- (100) Mg2Zn3S5 surface (Imm2, #44), 7.7 Å slab: r²SCAN electron affinity 3.07 eV
- (100) Rb4KF5 surface (I4/mmm, #139), 7.9 Å slab: r²SCAN electron affinity 0.42 eV
- (010) Sr6SeTe5 surface (C2/m, #12), 6.9 Å slab: HSE12s electron affinity 2.64 eV
- Sn5S6Se4, two-dimensional crystal: HSE12 electron affinity 4.92 eV
- In3Ga3S2Te4 (Cm), sheet, 3 layers: LDA electron affinity 4.24 eV
- (001) Ra2PdO3 surface (Immm, #71), 20.2 Å slab: HSE electron affinity 1.32 eV
- (110) CdHgS2 surface (I-42d, #122), 8.3 Å slab: optB88-vdW electron affinity 4.66 eV
- HfZrSSe3 (Cm), sheet, 1 layer: rev-vdW-DF2 electron affinity 5.36 eV
- Ga3AlBAs5 (Imm2), (100) surface, 3.8 Å film: GGA-PBEsol electron affinity 3.90 eV
- (11-20) SrZn2F6 surface (P-31m, #162), 10.6 Å slab: HISS electron affinity 2.46 eV
- (11-20) YScCS surface (R3m, #160), 3.6 Å slab: r²SCAN electron affinity 1.89 eV
- (100) MgCdTe2 surface (Pmn2_1, #31), 11.4 Å slab: r²SCAN electron affinity 3.36 eV
- Sb4STe5 (Cm, #8), two-dimensional crystal, 3-layer stack: HSEsol (remark: doubtful) electron affinity 4.22 eV
- (100) Mg5Se4Te surface (I-4m2, #119), 4.3 Å slab: WC electron affinity 2.95 eV
- (110) GaAl4N5 surface (I4/m, #87), 13.7 Å slab: r²SCAN electron affinity 2.39 eV
- Sb2Se3 (P2_1/c, #14), two-dimensional crystal, 2-layer stack: rVV10 electron affinity 4.36 eV; vs experiment: Sb2Se3 (Pnma): electron affinity = 4.15 eV
- (100) Na2TlPO4 surface (I-42m, #121), 14.1 Å slab: HISS+SOC electron affinity 3.17 eV
- (110) ZrGeO4 surface (I4_1/amd, #141), 9.5 Å slab: HSE electron affinity 3.46 eV
- KBr3 (R-3m), (10-10) surface, 10.7 Å film: r²SCAN electron affinity 4.29 eV
- ScTaO4 (Pmn21), (010) surface, 12.6 Å film: HSE electron affinity 2.61 eV
- (001) barite-type TlO4Cl surface, 11.2 Å slab: r²SCAN electron affinity 2.25 eV
- H2Cd2O3, two-dimensional crystal: r²SCAN electron affinity 2.44 eV
- SnGeSb4Te8 (Pm, #6), two-dimensional crystal, thickness 1 layer: LDA (remark: doubtful) electron affinity 5.25 eV
- GaAl2N3 (Cc), (010) surface, 14.1 Å film: HSE electron affinity 2.73 eV
- MgMoF6 (C2/m, #12), two-dimensional crystal, 2-layer stack: r²SCAN+D3(BJ) electron affinity 6.05 eV
- (11-20) Ge3SeTe2 surface (P3m1, #156), 10.2 Å slab: BEEF-vdW electron affinity 4.31 eV
- (100) CaFe2SiP surface (I4mm, #107), 3.9 Å slab: HSE (remark: doubtful) electron affinity 3.61 eV
- (100) Ba2AgSbO6 surface (I4/m, #87), 11.2 Å slab: MS0 electron affinity 4.93 eV
- YScCSe (R3m), (11-20) surface, 3.6 Å film: LDA electron affinity 2.35 eV
- FrTlCl3, (110) film, about 8 Å thick, with Br for the outermost Cl: GGA-PBEsol electron affinity 4.69 eV
- (010) BeZnTe2 surface (Pna2_1, #33), 8.2 Å slab: HSE12 electron affinity 2.77 eV
- Gd2O3, (0001) film, about 12 Å thick, with Se for the outermost O: LAK electron affinity 5.27 eV